{"compound": "Cu", "space_group": "No. 225", "system": "complex of a lattice vacancy and the H interstitial (V_{Cu}–H_{i})", "method": "PBEsol + defect scattering theory", "residual resistivity increase per at.% of defects, dilute limit [μΩ cm per at.%]": 2.74}
{"compound": "Al2Ti", "space_group": "Cmmm", "system": "interstitial N next to a vacancy of Ti, with the a axis shorter than b", "method": "LAK + defect scattering theory", "remark": "not checked against measurements", "orientationally averaged specific residual resistivity (dilute limit) [μΩ cm per at.%]": 57.8}
{"compound": "AlPd", "space_group": "No. 198", "system": "O at a vacancy of Pd near Pd on Al's site", "method": "LAK + defect scattering theory", "remark": "not checked against measurements; another form has nearly the same energy", "residual resistivity increase per at.% of defects, dilute limit [μΩ cm per at.%]": 65.1}
{"compound": "Al3Cu2", "space_group": "No. 164", "system": "Cl interstitial (Cl_{i}), one host Cu atom pushed out of its lattice position", "method": "PBEsol + defect scattering theory", "remark": "not checked against measurements; less reliable, as a host atom has left its site", "orientationally averaged specific residual resistivity (dilute limit) [μΩ cm per at.%]": 29.7}
{"compound": "Al2Sc", "space_group": "Fd-3m", "system": "interstitial N next to a vacancy of Sc", "method": "RPBE + defect scattering theory", "remark": "not checked against measurements; only metastable, as the same atoms are lower as a pair", "residual resistivity increase per at.% of defects, dilute limit [μΩ cm per at.%]": 45.4}
{"compound": "AlNi", "space_group": "No. 221", "system": "reconfigured defect derived from C substituting for Al", "method": "PBEsol + defect scattering theory", "remark": "not checked against measurements; a host atom left its site as it relaxed", "residual resistivity increase per at.% of defects, dilute limit [μΩ cm per at.%]": 11.2}
{"compound": "AlZr3", "space_group": "No. 221", "system": "complex of the Al vacancy and the O interstitial (V_{Al}–O_{i})", "method": "r2SCAN + defect scattering theory", "remark": "not checked against measurements", "residual resistivity increase per at.% of defects, dilute limit [μΩ cm per at.%]": 14.4}
{"compound": "ReAl6", "space_group": "No. 63", "system": "complex of the Al vacancy and the N interstitial (V_{Al}–N_{i}), vacancy on the 8g Al site, in a hole beside the vacant site", "method": "PBEsol + defect scattering theory", "remark": "not checked against measurements; only the initial slope, as a whole at.% may add far less; may not be converged with the cell's size", "orientationally averaged specific residual resistivity (dilute limit) [μΩ cm per at.%]": 88.0}
{"compound": "WAl5", "space_group": "No. 182", "system": "complex of the Al vacancy and the N interstitial (V_{Al}–N_{i}), V_Al at Wyckoff 2d", "method": "PBEsol + defect scattering theory", "remark": "not checked against measurements; only the initial slope, as a whole at.% may add far less; probably only metastable against splitting into two defects", "orientationally averaged specific residual resistivity (dilute limit) [μΩ cm per at.%]": 55.8}
{"compound": "Pd2Al3", "space_group": "P-3m1", "system": "N at a vacancy of Pd near Pd on Al's site, replacing one 1a Al atom", "method": "r2SCAN + defect scattering theory", "remark": "not checked against measurements; probably only metastable against splitting into two defects", "orientationally averaged specific residual resistivity (dilute limit) [μΩ cm per at.%]": 41.8, "residual resistivity increase per at.% of defects along [100], dilute limit [μΩ cm per at.%]": 33.2, "specific residual resistivity along the c axis (dilute limit) [μΩ cm per at.%]": 59.1}
{"compound": "Al", "space_group": "No. 225", "system": "complex of a lattice vacancy and the H interstitial (V_{Al}–H_{i})", "method": "RPBE + defect scattering theory", "residual resistivity increase per at.% of defects, dilute limit [μΩ cm per at.%]": 2.01}